formula, symmetry, case, method, substitution energy [eV]
Zn2InPN4, "Pmn21, #31", "Zr dopant on an In site, sublattice concentration 1/4", PBEsol, -1.87